DFT results

Pd2Tl (Pnma), r2SCAN structure, axes b < a < c by r²SCAN + Boltzmann transport with a constant mean free path (remark: not checked against measurements) -> transverse orbital magnetoresistance Δρ/ρ (averaged over three axes, with field times mean free path at 100 T nm) 2.4 %, transverse orbital magnetoresistance Δρ/ρ (averaged over three axes, with field times mean free path at 1000 T nm) 52 %, longitudinal orbital magnetoresistance Δρ/ρ (averaged over three axes, with field times mean free path at 100 T nm) 1.6 %, longitudinal orbital magnetoresistance Δρ/ρ (averaged over three axes, with field times mean free path at 1000 T nm) 31 %
LuAu2 (I4/mmm), r2SCAN structure by r²SCAN + Boltzmann transport with a constant mean free path (remark: not checked against measurements) -> transverse orbital magnetoresistance Δρ/ρ (averaged over three axes, with field times mean free path at 100 T nm) 0.53 %, transverse orbital magnetoresistance Δρ/ρ (averaged over three axes, with field times mean free path at 1000 T nm) 19 %, longitudinal orbital magnetoresistance Δρ/ρ (averaged over three axes, with field times mean free path at 100 T nm) 0.26 %, longitudinal orbital magnetoresistance Δρ/ρ (averaged over three axes, with field times mean free path at 1000 T nm) 11 %
CsGa7 (R-3m), r2SCAN structure by LAK + Boltzmann transport with a constant mean free path (remark: not checked against measurements) -> transverse orbital magnetoresistance Δρ/ρ (averaged over three axes, with field times mean free path at 100 T nm) 2.6 %, transverse orbital magnetoresistance Δρ/ρ (averaged over three axes, with field times mean free path at 1000 T nm) 90 %, longitudinal orbital magnetoresistance Δρ/ρ (averaged over three axes, with field times mean free path at 100 T nm) 1.3 %, longitudinal orbital magnetoresistance Δρ/ρ (averaged over three axes, with field times mean free path at 1000 T nm) 18 %
CuTe2 (Pa-3), r2SCAN structure by HSE06 + Boltzmann transport with a constant mean free path (remark: not checked against measurements) -> transverse orbital magnetoresistance Δρ/ρ (averaged over three axes, with field times mean free path at 100 T nm) 1.8 %, transverse orbital magnetoresistance Δρ/ρ (averaged over three axes, with field times mean free path at 1000 T nm) 46 %, longitudinal orbital magnetoresistance Δρ/ρ (averaged over three axes, with field times mean free path at 100 T nm) 1.0 %, longitudinal orbital magnetoresistance Δρ/ρ (averaged over three axes, with field times mean free path at 1000 T nm) 12 %